According to DFT-PBE, LuDyNi12P7 (P-6) has a lattice parameter a of 9.010 Å and a lattice parameter c of 3.666 Å. At the DFT-PBE level, MgCdZnO3 (P3m1) shows a lattice parameter a of 3.363 Å, a lattice parameter c of 8.419 Å, a density of 5.036 g cm⁻³, an average nearest-neighbor distance of 2.020 Å, a minimum distance from Cd to its nearest neighbors of 2.181 Å and a d_max from Cd to its first coordination shell of 2.232 Å. Experiment gives unstrained Zn (distorted hcp, P63/mmc) a density of 7.13 g/cm³. Experiment gives unstrained Zn (hcp, P63/mmc) a = 2.665, c = 4.947 Å (298 K). At the DFT-PBEsol level, hcp Zn (P63/mmc) (-2% uniaxial strain along [0001]) shows a lattice parameter a of 2.618 Å, a lattice parameter c of 4.701 Å, a density of 7.779 g cm⁻³, an average nearest-neighbor distance of 2.618 Å, a minimum distance from Zn to its nearest neighbors of 2.618 Å and a d_max from Zn to its first coordination shell of 2.795 Å. Experimentally, Ru2B3 (P63/mmc) has a = 2.905, c = 12.81 Å (hexagonal) and a density of 8.32 g/cm³ (hexagonal, theoretical density). At the DFT-PBE level, Ru2B3 (P63/mmc) shows a lattice parameter a of 2.917 Å, a lattice parameter c of 12.82 Å, a density of 8.245 g cm⁻³ and an average nearest-neighbor distance of 2.055 Å. At the DFT-PBEsol level, RuNiCu2 (P4/mmm) shows a lattice parameter a of 3.549 Å, a lattice parameter c of 3.745 Å, a density of 10.10 g cm⁻³ and an average nearest-neighbor distance of 2.510 Å. According to r2SCAN+D3(BJ), ZrSnS2Se2 (Cm) (biaxially strained by +1.2% in the (100) plane) has a lattice parameter a of 13.55 Å, a unit-cell parameter b of 3.773 Å, a lattice parameter c of 6.612 Å, a density of 4.769 g cm⁻³, an average nearest-neighbor distance of 2.610 Å and a minimum distance from Se to its nearest neighbors of 2.680 Å. At the DFT-PBE level, TiWO5 (I4mm) shows a lattice parameter a of 5.176 Å, a lattice parameter c of 9.290 Å, a density of 4.160 g cm⁻³, an average nearest-neighbor distance of 1.861 Å, a minimum distance from O to its nearest neighbors of 1.821 Å and a d_max from O to its first coordination shell of 1.903 Å. Experiment gives WN (P-6m2) a = 2.893, c = 2.826 Å (delta, hexagonal) and a density of 15940 kg/m³ (hexagonal). At the DFT-PBE level, delta-WN shows a lattice parameter a of 2.866 Å, a lattice parameter c of 2.900 Å, a density of 15.92 g cm⁻³ and an average nearest-neighbor distance of 2.200 Å. At the DFT-PBE level, Li2SrHfGe2 (P-62m) (uniaxial strain ε = -1.2% along [11-20]) shows a lattice parameter a of 6.916 Å, a lattice parameter c of 8.909 Å, a density of 5.779 g cm⁻³, an average nearest-neighbor distance of 2.757 Å, a d_max from Li to its first coordination shell of 2.845 Å and a strain averaged over the two transverse directions of 0.235 %. According to DFT-PBE, Sc5AlN6 (C2/m) (biaxially strained by -1% in the (001) plane) has a lattice parameter a of 13.62 Å, a unit-cell parameter b of 3.121 Å, a lattice parameter c of 6.319 Å, a density of 4.262 g cm⁻³, an average nearest-neighbor distance of 2.176 Å and a minimum distance from N to its nearest neighbors of 2.149 Å. At the rev-vdW-DF2 level, Sn3PtSe8 (C2/m) (-1% biaxial strain in the (001) plane) shows a lattice parameter a of 11.65 Å, a unit-cell parameter b of 7.592 Å, a lattice parameter c of 6.683 Å, a density of 6.645 g cm⁻³, an average nearest-neighbor distance of 2.612 Å and a minimum distance from Pt to its nearest neighbors of 2.533 Å. According to DFT-PBEsol, a sheet of TiZrPTe2 has a lattice parameter a of 3.681 Å, an average nearest-neighbor distance of 2.636 Å, a vertical distance between the top and bottom atoms of 6.456 Å, a minimum distance from Ti to its nearest neighbors of 2.473 Å and a d_max from Ti to its first coordination shell of 2.774 Å. According to DFT-PBE, MgIrAs2 (R3m) (at 4.5 GPa) has a lattice parameter a of 4.005 Å, a lattice parameter c of 19.57 Å, a density of 6.715 g cm⁻³, an average nearest-neighbor distance of 2.396 Å, a minimum distance from Ir to its nearest neighbors of 2.340 Å and a d_max from Ir to its first coordination shell of 2.368 Å. At the DFT-PBEsol level, Mg2Cl3Br (P-6m2) shows a lattice parameter a of 4.316 Å, a lattice parameter c of 9.817 Å, a density of 2.462 g cm⁻³ and an average nearest-neighbor distance of 2.440 Å. At the DFT-r2SCAN level, HfSnSe4 (P4/mmm) (at p = 4 GPa) shows a lattice parameter a of 4.602 Å, a lattice parameter c of 6.621 Å, a density of 7.261 g cm⁻³, an average nearest-neighbor distance of 2.788 Å, a minimum distance from Sn to its nearest neighbors of 2.909 Å and a d_max from Sn to its first coordination shell of 2.909 Å. At the DFT-PBEsol level, ZrTi2N3 (P-3m1) (at p = 5 GPa) shows a lattice parameter a of 3.042 Å, a lattice parameter c of 7.453 Å, a density of 6.366 g cm⁻³, an average nearest-neighbor distance of 2.132 Å, a minimum distance from Zr to its nearest neighbors of 2.229 Å and a d_max from Zr to its first coordination shell of 2.229 Å.